{"formula": "amorphous Al2O3 network", "case": "reaction Al-O + H2O → Al-OH + H-O of one molecule with one Al-O bond, at one 1.79 Å bond picked as typical, with the attacked Al bonded to 4 O, and the leaving O to 3 Al at angles of 125° and 134° to the bond, before the molecule comes", "xc": "r2SCAN+rVV10", "remark": "a learned potential made the glass", "attacked-Al Bader charge [e]": 2.49, "net Bader charge on the departing O [e]": -1.67}